monoclinic Ba3 Mg2 O14 Si4 Sr1 in Cm
functional: r²SCAN
single-axis rms displacement u_rms (Ba, 298 K): 0.085 Å
single-axis rms displacement u_rms (Sr, 298 K): 0.088 Å
single-axis rms displacement u_rms (Mg, 298 K): 0.079 Å
single-axis rms displacement u_rms (Si, 298 K): 0.071 Å
single-axis rms displacement u_rms (O, 298 K): 0.094 Å

hexagonal Dy₃NiGaSe₇ (dysprosium nickel gallium selenide) in P6₃
functional: r²SCAN
single-axis rms displacement u_rms (Dy, 298 K): 0.100 Å
single-axis rms displacement u_rms (Ni, 298 K): 0.102 Å
single-axis rms displacement u_rms (Ga, 298 K): 0.094 Å
single-axis rms displacement u_rms (Se, 298 K): 0.094 Å